{"compound": "In2S3 analogue of monolayer α-In2Se3", "system": "at -2% biaxial strain, relaxed from a polar start, fourfold metal below and sixfold above", "method": "r²SCAN", "remark": "not checked against measurements; another form is lower than the polar one", "lattice constant [Å]": 3.811, "thickness between its outer atomic planes [Å]": 6.45, "height of the middle anion above the metals' mean [Å]": 0.365, "out-of-plane 2D polarization (positive upward) [pC/m]": -14.67, "electrostatic potential step (vacuum above minus below) [V]": -1.657, "mean in-plane 2D stress (positive if tensile) [N/m]": -2.56}
{"compound": "boron–cesium neutral-atom pair in isolation", "system": "lowest electronic state found, head-on collision, by centre-of-mass energy", "method": "scalar-relativistic MP2", "remark": "not checked against measurements", "distance of closest approach (at 1 eV) [Å]": 2.001, "distance of closest approach (at 3 eV) [Å]": 1.785, "distance of closest approach (at 10 eV) [Å]": 1.481, "distance of closest approach (at 30 eV) [Å]": 1.205, "distance of closest approach (at 100 eV) [Å]": 0.900, "distance of closest approach (at 300 eV) [Å]": 0.640}
{"compound": "reaction Ti(N(CH3)2)2(NH2)Cl* → Ti(N(CH3)2)2Cl* + NH2* on N/Ti-terminated TiN(100)", "method": "optB88-vdW//rev-vdW-DF2", "remark": "this method puts whole depositions too far uphill", "reaction energy (each species adsorbed separately) [eV]": 1.41}
{"compound": "bond-breaking step that turns adsorbed SiCl2CH2CHCH2 into adsorbed SiClCH2CHCH2 plus chlorine adatom on Co/Si-terminated CoSi(100)", "method": "harmonic transition-state theory on RPBE//rev-vdW-DF2", "log10 of the forward rate constant in s⁻¹ (200 °C)": 6.4, "log10 of the forward rate constant in s⁻¹ (300 °C)": 7.4, "log10 of the forward rate constant in s⁻¹ (400 °C)": 8.2, "log10 of the backward rate constant in s⁻¹ (300 °C, per site at unit coverages)": 9.4}
{"compound": "amorphous InGa3Zn2O8 with an amorphous Al2O3 overlayer", "system": "O vacancy (charge +2; 5.2 Å into the amorphous Al2O3 from the interface; nearest its centre are Al at 2.2 Å, Al at 2.2 Å and O at 2.3 Å) in a stack", "method": "PBEsol on HSE06 geometries", "remark": "atoms' shifts narrowly missed their lab check; one small model of the interface", "initial-state Al 2p binding-energy shift caused by the defect (one atom 2.2 Å from the defect's centre, the lower in value of 2 sorts there) [eV]": 0.72, "initial-state Al 2p binding-energy shift caused by the defect (one atom 2.2 Å from the defect's centre, the higher in value of 2 sorts there) [eV]": 0.89, "initial-state O 1s binding-energy shift caused by the defect (one atom 2.3 Å from the defect's centre) [eV]": 0.97, "initial-state Al 2p binding-energy shift caused by the defect (one atom 2.4 Å from the defect's centre) [eV]": 0.47, "initial-state O 1s binding-energy shift caused by the defect (one atom 2.5 Å from the defect's centre, the lower in value of 2 sorts there) [eV]": 0.99, "initial-state O 1s binding-energy shift caused by the defect (one atom 2.5 Å from the defect's centre, the higher in value of 2 sorts there) [eV]": 1.07}
{"compound": "reaction Mo(CH2CHCH2)Cp(CO)2(g) + 3 CH3CH2OH(g) → Mo(s) + 8/3 CH3CHCH2(g) + 3 CH3CHO(g) + 2 CO(g)", "method": "ωB97M(2) with measured sublimation enthalpies", "remark": "the same calculation in ωB97M-V missed its lab check", "reaction enthalpy at 298 K [eV]": 2.21}
{"compound": "2H-WSe2", "system": "N_Se–N_Se center, 2H polytype, at the measured lattice, charge 0, atom: Se with 3 W at 2.54 to 2.58 Å and 2 N at 3.21 to 3.22 Å, 3.2 Å from the defect", "method": "HSE06 ΔSCF on r²SCAN geometries", "remark": "such values missed their lab check, which had only other elements", "core-level Se 3d binding-energy shift (relative to the perfect crystal) [eV]": -0.24}
{"compound": "pristine α-Al2O3(0001)", "system": "etch step CH3F(g) → CH3 (on 1 O) + F (on 1 Al) (CH3F breaking its C-F bond), 1.37 nm² cell", "method": "transition-state theory on r²SCAN+rVV10", "remark": "not checked against measurements", "log10 of the rate of crossing the barrier in s⁻¹ (from the gas at 1 Torr, per free site, 250 °C)": 0.6, "log10 of the rate of crossing the barrier in s⁻¹ (from the gas at 1 Torr, per free site, 600 °C)": 1.4, "log10 of the rate constant of crossing the barrier in s⁻¹ (from the adsorbed state, 25 °C)": -6.2, "log10 of the rate constant of crossing the barrier in s⁻¹ (from the adsorbed state, 250 °C)": 1.9, "log10 of the rate constant of crossing the barrier in s⁻¹ (from the adsorbed state, 600 °C)": 6.3}
{"compound": "a free-standing (010) film of 9 cation layers cut from β (C2/m) Ga2O3", "system": "indexed on a 12.2 × 3.0 × 5.8 Å cell, bare", "method": "LDA on r²SCAN+rVV10 geometries", "remark": "not checked against measurements", "surface energy (mean of both faces) [J/m²]": 1.70, "energy relative to the bulk β (C2/m) phase [meV per cation]": 408.1, "magnitude of the difference between its faces' vacuum levels [eV]": 0.00}
{"compound": "a-In–Ga–Zn–O with cation ratio In:Ga:Zn = 3:1:1", "system": "In atom (bonded to 4 O; to 5 O without the defect; 2.16 Å from the defect) at an O vacancy (charge 0; the missing O was bonded to 2 In and 1 Zn; nearest metals In at 1.3 Å, In at 2.2 Å, Zn at 2.8 Å, Ga at 3.2 Å and In at 3.5 Å)", "method": "HSE06 on r²SCAN geometries", "remark": "such values missed their lab check, which had only other elements; a learned potential made the glass; includes a lasting rearrangement of the glass; the sign means little, as η is near 1", "quadrupole coupling C_Q of ¹¹⁵In [MHz]": 288}
{"compound": "Sc/Ta co-substituted Pca2₁ ZrO2 (Sc on 12.5% of cation sites, Ta on 12.5% of cation sites)", "system": "stress-free, one quasi-random Zr24Sc4Ta4O64 cell", "method": "PBEsol", "remark": "not checked against measurements", "lattice constant a [Å]": 5.233, "lattice constant b [Å]": 5.018, "lattice constant c [Å]": 5.046}
{"compound": "the gas-phase dissociative electron attachment e⁻ + Hf(NMe2)3(OiPr) → Hf(NMe2)2(OiPr) + NMe2⁻", "method": "PBE0-D3(BJ)//ωB97X-D3(BJ)", "remark": "not checked against measurements", "thermochemical threshold energy at 0 K [eV]": 3.51}